Calculated properties

Calculations on the band of the O-H stretch of weakly hydrogen-bonded OH bonded to Si (2 modes per cell) at the reacting site before the step O-H* + Mo(NtBu)2(NMe2)2 → O-Mo(NtBu)2(NMe2)* + HNMe2 on hydroxylated α-cristobalite SiO₂(101) (single silanols, 4.9 OH/nm²) (cell area 1.6 nm²) with r2SCAN+rVV10 (remark: such values missed their lab check in r2SCAN+rVV10; rough for a hydrogen-bonded group) yield an anharmonic wavenumber (Morse estimate) of 3499 cm-1.

With r2SCAN+rVV10, we obtain for the band of the antisymmetric N-H stretch of hydrogen-bonded NH2 bonded to two Si (one mode per cell) at the reacting site after the step N-MoCl4* + NH3 → N-MoCl3(NH2)* + HCl (earlier: MoCl5 binds at N-H and loses Cl as HCl; one surface proton had also moved) on β-Si3N4(0001) with 6.0 NH2 and 6.0 NH per nm² (1.5 nm² cell) (remark: such values missed their lab check in r2SCAN+rVV10; the product may have lower forms; rough for a hydrogen-bonded group) an anharmonic wavenumber (Morse estimate) of 2677 cm-1.

With r2SCAN+rVV10, we obtain for the band of the O-H stretch of hydrogen-bonded OH bonded to two Al and Hf (the lower in wavenumber of 2 such; one mode per cell) at the reacting site after the step O-HfCl3* + H2O → O-HfCl2(OH)* + HCl (earlier: HfCl4 binds at O-H and loses Cl as HCl) on hydroxylated α-Al2O3(0001), with 15.3 bridging OH per nm² (1.4 nm² cell) (remark: such values missed their lab check in r2SCAN+rVV10; the product may have lower forms; rough for a hydrogen-bonded group) an anharmonic wavenumber (Morse estimate) of 3151 cm-1.